Task: estimate the harmonic transition-state theory on optB88-vdW//rev-vdW-DF2 result for on Mo(110), the step Mo((CH3)3CN)(a) → Mo(a) + (CH3)3CN(a) (remark: the same calculation in rev-vdW-DF2 missed its lab check on barriers; a bond is so stretched that an adsorbate may be little more than its pieces; a ligand is bound by another atom than usual; the saddle has no imaginary mode on a rigid slab; the barrier may be far too high, as the path may not begin at the reactant's lowest pose).
Answer: log10(k1/s⁻¹), forward step, T = 200 °C 6.5, log10(k1/s⁻¹), forward step, T = 300 °C 7.6 and log10(k1/s⁻¹), forward step, T = 400 °C 8.4

Task: estimate the harmonic transition-state theory on rev-vdW-DF2 result for Cl atom transfer from adsorbed SiBr3Cl to the Si-terminated NbSi2(10-12) surface, leaving SiBr3* (remark: this method missed its lab check on barriers; the path may rise further; only an estimate, as no saddle converged).
Answer: log10(k1/s⁻¹), forward step, T = 200 °C 8.4, log10(k1/s⁻¹), forward step, T = 300 °C 9.1, log10(k1/s⁻¹), forward step, T = 400 °C 9.6, log10(k_rev/s⁻¹) at 300 °C, per site at unit coverages -3.3 and log10 of the reactive uptake coefficient per gas-surface collision at T = 300 °C -3.9

Task: estimate the harmonic transition-state theory on RPBE//rev-vdW-DF2 result for the reaction SiIN(CH3)2* → SiN(CH3)2* + I* on Si-terminated C49-TiSi2(021) (axes a < c < b).
Answer: log10(k1/s⁻¹), forward step, T = 200 °C 12.8, log10(k1/s⁻¹), forward step, T = 300 °C 13.1, log10(k1/s⁻¹), forward step, T = 400 °C 13.1 and log10(k_rev/s⁻¹) at 300 °C, per site at unit coverages 5.2

Q: What does harmonic transition-state theory on optB88-vdW//rev-vdW-DF2 give for surface decomposition of Rh(CH2CHCHCH2)* to Rh* + CH2CHCHCH2* over Rh(111) (remark: the same calculation in rev-vdW-DF2 missed its lab check on barriers; the saddle has no imaginary mode on a rigid slab)?
A: The log10(k1/s⁻¹), forward step, T = 200 °C is 7.9, the log10(k1/s⁻¹), forward step, T = 300 °C is 8.6, the log10(k1/s⁻¹), forward step, T = 400 °C is 9.1 and the log10(k_rev/s⁻¹) at 300 °C, per site at unit coverages is 10.1.

Q: What does harmonic transition-state theory on optB88-vdW//rev-vdW-DF2 give for the reaction SiFI3* → SiFI2* + I* on Si-terminated CoSi2(111) (remark: the same calculation in rev-vdW-DF2 missed its lab check on barriers)?
A: The log10(k1/s⁻¹), forward step, T = 200 °C is 6.5, the log10(k1/s⁻¹), forward step, T = 300 °C is 7.6, the log10(k1/s⁻¹), forward step, T = 400 °C is 8.5, the log10(k_rev/s⁻¹) at 300 °C, per site at unit coverages is -2.9 and the log10 of the reactive uptake coefficient per gas-surface collision at T = 300 °C is -3.2.

Task: estimate the harmonic transition-state theory on optB88-vdW//rev-vdW-DF2 result for the dissociation of adsorbed Mo(NH)Cl2 into adsorbed MoNCl2 and H on Mo/N-terminated β-Mo2N(001) (remark: the same calculation in rev-vdW-DF2 missed its lab check on barriers; the barrier may be too low, as DFT didn't follow the whole path).
Answer: log10(k1/s⁻¹), forward step, T = 200 °C 3.7, log10(k1/s⁻¹), forward step, T = 300 °C 5.2, log10(k1/s⁻¹), forward step, T = 400 °C 6.3 and log10(k_rev/s⁻¹) at 300 °C, per site at unit coverages 3.7

Q: What does harmonic transition-state theory on rev-vdW-DF2 give for the surface reaction SiClF* → SiCl* + F* on the Si-terminated PtSi(011) surface (axes b < a < c) (remark: this method missed its lab check on barriers)?
A: The log10(k1/s⁻¹), forward step, T = 200 °C is 6.0, the log10(k1/s⁻¹), forward step, T = 300 °C is 7.1, the log10(k1/s⁻¹), forward step, T = 400 °C is 7.9 and the log10(k_rev/s⁻¹) at 300 °C, per site at unit coverages is 3.6.

Task: estimate the harmonic transition-state theory on optB88-vdW//rev-vdW-DF2 result for the reaction SiCH3* + H* → CH4* + Si* on Ru(0001) (remark: the same calculation in rev-vdW-DF2 missed its lab check on barriers; only an estimate, as no saddle converged).
Answer: log10(kf/s⁻¹) at 200 °C, per site at unit coverages -10.1, log10(kf/s⁻¹) at 300 °C, per site at unit coverages -6.0, log10(kf/s⁻¹) at 400 °C, per site at unit coverages -3.1 and log10(k_rev/s⁻¹) at 300 °C, per site at unit coverages -1.3

Task: estimate the harmonic transition-state theory on optB88-vdW//rev-vdW-DF2 result for CH3CH(CH2)CH3 ligand loss, Al(CH3CH(CH2)CH3)Cl2* → AlCl2* + CH3CH(CH2)CH3*, on the Al/Rh-terminated (110) face of RhAl (remark: the same calculation in rev-vdW-DF2 missed its lab check on barriers; an earlier saddle may be higher).
Answer: log10(k1/s⁻¹), forward step, T = 200 °C 8.6, log10(k1/s⁻¹), forward step, T = 300 °C 9.3, log10(k1/s⁻¹), forward step, T = 400 °C 9.8, log10(k_rev/s⁻¹) at 300 °C, per site at unit coverages 10.2 and log10 of the reactive uptake coefficient per gas-surface collision at T = 300 °C 0.0

Q: What does harmonic transition-state theory on rev-vdW-DF2 give for the reaction SiI3N(C(CH3)(NCH3))(CH3)* → Me-amd* + SiI3* on Ni/Si-terminated NiSi(111) (Me-amd: N,N'-dimethylacetamidinate) (remark: this method missed its lab check on barriers; a lower, chelated state may have been missed; a lower path, on which other bonds change too, may exist; only an estimate, as no saddle converged)?
A: The log10(k1/s⁻¹), forward step, T = 200 °C is 4.8, the log10(k1/s⁻¹), forward step, T = 300 °C is 6.2 and the log10(k1/s⁻¹), forward step, T = 400 °C is 7.1.

Task: estimate the harmonic transition-state theory on RPBE//rev-vdW-DF2 result for the reaction Mo(C6H6)2* → Mo(cyclo[CCHCHCHCHCH])(C6H6)* + H* on Si-terminated hexagonal MoSi2(10-11).
Answer: log10(k1/s⁻¹), forward step, T = 200 °C -5.9, log10(k1/s⁻¹), forward step, T = 300 °C -2.7, log10(k1/s⁻¹), forward step, T = 400 °C -0.5, log10(k_rev/s⁻¹) at 300 °C, per site at unit coverages -10.4 and log10 of the reactive uptake coefficient per gas-surface collision at T = 300 °C -17.8

Task: estimate the harmonic transition-state theory on r2SCAN+rVV10//rev-vdW-DF2 result for AlH(CH3)2* + TiBr4* -> AlH(CH3)2Br* + TiBr3* on Al-terminated Al3Ti (110) (remark: the same calculation in rev-vdW-DF2 missed its lab check on barriers; may include the slab's own magnetism; the program warned about an electronic state).
Answer: log10(kf/s⁻¹) at 200 °C, per site at unit coverages 9.7, log10(kf/s⁻¹) at 300 °C, per site at unit coverages 10.3, log10(kf/s⁻¹) at 400 °C, per site at unit coverages 10.7 and log10(k_rev/s⁻¹) at 300 °C, per site at unit coverages 10.5

Task: estimate the harmonic transition-state theory on optB88-vdW//rev-vdW-DF2 result for the reaction Ta(CH3O)N* → TaN* + CH3O* on N-terminated ε-TaN(10-11) (remark: the same calculation in rev-vdW-DF2 missed its lab check on barriers).
Answer: log10(k1/s⁻¹), forward step, T = 200 °C -1.3, log10(k1/s⁻¹), forward step, T = 300 °C 1.0, log10(k1/s⁻¹), forward step, T = 400 °C 2.6 and log10(k_rev/s⁻¹) at 300 °C, per site at unit coverages 2.7

Q: What does harmonic transition-state theory on RPBE//rev-vdW-DF2 give for F atom transfer from adsorbed AlH2F to the Al-terminated Al3Ta(110) surface, leaving AlH2*?
A: The log10(k1/s⁻¹), forward step, T = 200 °C is 6.9, the log10(k1/s⁻¹), forward step, T = 300 °C is 7.9, the log10(k1/s⁻¹), forward step, T = 400 °C is 8.7, the log10(k_rev/s⁻¹) at 300 °C, per site at unit coverages is 12.7 and the log10 of the reactive uptake coefficient per gas-surface collision at T = 300 °C is 0.0.

Q: What does harmonic transition-state theory on r2SCAN+rVV10//rev-vdW-DF2 give for *CH3N → *CH3 + *N over Ir(111) (remark: the same calculation in rev-vdW-DF2 missed its lab check on barriers)?
A: The log10(k1/s⁻¹), forward step, T = 200 °C is -5.0, the log10(k1/s⁻¹), forward step, T = 300 °C is -1.8, the log10(k1/s⁻¹), forward step, T = 400 °C is 0.5 and the log10(k_rev/s⁻¹) at 300 °C, per site at unit coverages is -0.8.

Q: What does harmonic transition-state theory on optB88-vdW//rev-vdW-DF2 give for the elementary step *SiCl3OC(CH3)(CHC(CH3)(O)) → *acac + *SiCl3 over RuSi(110) (CsCl-type, Ru/Si-terminated) (acac: acetylacetonate) (remark: the same calculation in rev-vdW-DF2 missed its lab check on barriers; a lower, chelated state may have been missed; DFT didn't follow the whole path)?
A: The log10(k1/s⁻¹), forward step, T = 200 °C is 4.5, the log10(k1/s⁻¹), forward step, T = 300 °C is 5.9 and the log10(k1/s⁻¹), forward step, T = 400 °C is 6.9.

Q: What does harmonic transition-state theory on optB88-vdW//rev-vdW-DF2 give for the reaction W((CH3)3CN)2(CH3NCH2)(N(CH3)2)* → W((CH3)3CN)2(N(CH3)2)* + CH3NCH2* on Si-terminated tetragonal WSi2(112) (remark: the same calculation in rev-vdW-DF2 missed its lab check on barriers; the barrier may be too low, as DFT didn't follow the whole path)?
A: The log10(k1/s⁻¹), forward step, T = 200 °C is 9.3, the log10(k1/s⁻¹), forward step, T = 300 °C is 10.0 and the log10(k1/s⁻¹), forward step, T = 400 °C is 10.5.

Q: What does harmonic transition-state theory on RPBE//rev-vdW-DF2 give for the reaction SiCl3N(C(CH3)(NCH3))(CH3)* → SiCl2N(C(CH3)(NCH3))(CH3)* + Cl* on Si-terminated IrSi(011) (axes b < a < c) (remark: a lower, chelated state may have been missed; DFT didn't follow the whole path; the reactant is unbound in this method, so this means little)?
A: The log10(k1/s⁻¹), forward step, T = 200 °C is 5.9, the log10(k1/s⁻¹), forward step, T = 300 °C is 7.1 and the log10(k1/s⁻¹), forward step, T = 400 °C is 7.9.

Task: estimate the harmonic transition-state theory on r2SCAN+rVV10//rev-vdW-DF2 result for the reaction cyclo[CCCH2CH2CHCHCHCH2]* → cyclo[CCCH2CHCHCHCHCH2]* + H* on Al/Ir-terminated IrAl(110) (remark: the same calculation in rev-vdW-DF2 missed its lab check on barriers).
Answer: log10(k1/s⁻¹), forward step, T = 200 °C 6.0, log10(k1/s⁻¹), forward step, T = 300 °C 7.3, log10(k1/s⁻¹), forward step, T = 400 °C 8.2 and log10(k_rev/s⁻¹) at 300 °C, per site at unit coverages 0.1

Task: estimate the harmonic transition-state theory on RPBE//rev-vdW-DF2 result for *CF3C(O)2CHC(O)CF2O → *CF3C(O)2CHC(O)CFO + *F over Cu(111) (remark: the saddle is mainly another motion than the bond's breaking).
Answer: log10(k1/s⁻¹), forward step, T = 200 °C 10.8, log10(k1/s⁻¹), forward step, T = 300 °C 11.1, log10(k1/s⁻¹), forward step, T = 400 °C 11.3 and log10(k_rev/s⁻¹) at 300 °C, per site at unit coverages 3.4

Q: What does harmonic transition-state theory on rev-vdW-DF2 give for the reaction CH3CH(CH3)NH2* → CH3CH(CH3)NH* + H* on Al-terminated θ-CuAl2(001) (remark: this method missed its lab check on barriers)?
A: The log10(k1/s⁻¹), forward step, T = 200 °C is 5.8, the log10(k1/s⁻¹), forward step, T = 300 °C is 7.1, the log10(k1/s⁻¹), forward step, T = 400 °C is 8.0, the log10(k_rev/s⁻¹) at 300 °C, per site at unit coverages is 2.6 and the log10 of the reactive uptake coefficient per gas-surface collision at T = 300 °C is -0.4.

Q: What does harmonic transition-state theory on optB88-vdW//rev-vdW-DF2 give for the reaction NHCHCHN* → NCHCHN* + H* on Al/Ni-terminated NiAl(110) (remark: the same calculation in rev-vdW-DF2 missed its lab check on barriers)?
A: The log10(k1/s⁻¹), forward step, T = 200 °C is 2.9, the log10(k1/s⁻¹), forward step, T = 300 °C is 4.6, the log10(k1/s⁻¹), forward step, T = 400 °C is 5.9 and the log10(k_rev/s⁻¹) at 300 °C, per site at unit coverages is 2.9.

Q: What does harmonic transition-state theory on optB88-vdW//rev-vdW-DF2 give for the decomposition of chemisorbed or physisorbed CoI2 to surface-bound CoI and I on Co/Si-terminated CoSi(100) (remark: the same calculation in rev-vdW-DF2 missed its lab check on barriers)?
A: The log10(k1/s⁻¹), forward step, T = 200 °C is 5.5, the log10(k1/s⁻¹), forward step, T = 300 °C is 6.7, the log10(k1/s⁻¹), forward step, T = 400 °C is 7.6 and the log10(k_rev/s⁻¹) at 300 °C, per site at unit coverages is 11.2.